Crystal; System; Functional; Remark; 0 K thermochemical limit for the reaction [eV]
dissociative electron capture by gaseous BFBr2 to give BFBr + Br⁻; -; B2GP-PLYP-D3(BJ)//ωB97X-D3(BJ); not checked against measurements; 1.01
gas-phase ion-pair formation e⁻ + i-C3F7I → CF3CFICF2⁺ + F⁻ + e⁻; parent molecule: heptafluoro-2-iodopropane; B2GP-PLYP-D3(BJ)//ωB97X-D3(BJ); not checked against measurements; 10.06
dissociative attachment process e + YBr2 → Br + YBr⁻ in the gas phase; -; B2GP-PLYP-D3(BJ)//ωB97X-D3(BJ); not checked against measurements; 3.80
the gas-phase dissociative electron attachment e⁻ + AlF3(NCMe) → AlF2(NCMe)⁻ (as loosely held pieces) + F; NCMe: acetonitrile; CCSD(T)//ωB97X-D3(BJ); not checked against measurements; 5.47
gas-phase dissociative ionization e⁻ + SnH3Et → SnH2Et⁺ + H + 2 e⁻; -; PBE0-D3(BJ)//ωB97X-D3(BJ); not checked against measurements; 10.09
the gas-phase dissociative electron attachment e⁻ + 1-C4H8 → CH3CH2CHCH⁻ + H; parent molecule: 1-butene; CCSD(T)//ωB97X-D3(BJ); not checked against measurements; 3.95
gas-phase dissociative ionization e⁻ + Ti(OMe)3 → Ti(OMe)2 + OCH3⁺ (rearranged) + 2 e⁻; -; ωB97M-V//ωB97X-D3(BJ); not checked against measurements; 11.72
the gas-phase dissociative electron attachment e⁻ + COS → CS + O⁻; -; r2SCAN-D4//ωB97X-D3(BJ); not checked against measurements; 5.85
dissociative ionization of gas-phase SeCl(NH2) by electron impact to give Se(NH2)⁺ + Cl + 2e⁻; -; B2GP-PLYP-D3(BJ)//ωB97X-D3(BJ); not checked against measurements; 11.04
gas-phase dissociative electron attachment e⁻ + RuMe2 → RuMe⁻ + CH3; -; ωB97M-V//ωB97X-D3(BJ); "not checked against measurements; spin-contaminated"; 1.61
Ba⁺ production in the gas phase through e⁻ + BaO → Ba⁺ + O + 2e⁻; -; ωB97M-V//ωB97X-D3(BJ); not checked against measurements; 10.79
the gas-phase dissociative ionization e⁻ + GeF(OH) → Ge(OH) + F⁺ + 2 e⁻; -; B2GP-PLYP-D3(BJ)//ωB97X-D3(BJ); not checked against measurements; 23.02
dissociative electron capture by gaseous VH3 to give VH2 + H⁻; -; ωB97M-V//ωB97X-D3(BJ); not checked against measurements; 1.44
reaction Os(OH)3(g) + e⁻ → Os(OH)2⁺(g) + OH(g) + 2e⁻; -; r2SCAN-D4//ωB97X-D3(BJ); "not checked against measurements; includes a large, rough spin-orbit shift; a ground state's spin is unsure"; 11.62
ionizing collision of an electron with a free CClBrI molecule producing CClBr + I⁺ + 2e; -; CCSD(T)//ωB97X-D3(BJ); not checked against measurements; 11.84
the gas-phase dissociative ionization e⁻ + TiI4 → TiI3 + I⁺ + 2 e⁻; -; r2SCAN-D4//ωB97X-D3(BJ); "not checked against measurements; includes a large, rough spin-orbit shift"; 13.08
gas-phase dissociative ionization e⁻ + ZrCl2(OMe)2 → ZrCl2(OMe) + OCH3⁺ (rearranged) + 2 e⁻; -; r2SCAN-D4//ωB97X-D3(BJ); not checked against measurements; 12.18
gas-phase dissociative electron attachment e⁻ + Hf(NMe2)(OH)2 → Hf(OH)2⁻ + NMe2; -; r2SCAN-D4//ωB97X-D3(BJ); not checked against measurements; 3.64
gas-phase ion-pair dissociation e⁻ + SiCl(OH)2 → Si(OH)2⁺ + Cl⁻ + e⁻; -; PBE0-D3(BJ)//ωB97X-D3(BJ); not checked against measurements; 8.31
dissociative attachment process e + GeBrI3 → Br + GeI3⁻ in the gas phase; -; CCSD(T)//ωB97X-D3(BJ); not checked against measurements; -0.85
gas-phase dissociative electron attachment e⁻ + Si(NH2)(OMe) → Si(NH2)⁻ + OCH3; -; r2SCAN-D4//ωB97X-D3(BJ); "not checked against measurements; a ground state's spin is unsure"; 4.16
dissociative ionization of gas-phase WOS by electron impact to give WO⁺ + S + 2e⁻; -; ωB97M-V//ωB97X-D3(BJ); "not checked against measurements; a ground state's spin is unsure; spin-contaminated"; 12.70
the gas-phase dissociative ionization e⁻ + IrHF3 → IrHF2⁺ + F + 2 e⁻; -; PBE0-D3(BJ)//ωB97X-D3(BJ); not checked against measurements; 13.09
gas-phase dissociative ionization e⁻ + CoMe(CO)4 → Co(CO)4⁺ + CH3 + 2 e⁻; -; PBE0-D3(BJ)//ωB97X-D3(BJ); "not checked against measurements; the double hybrid and the other functionals disagree; a ground state's spin is unsure"; 8.97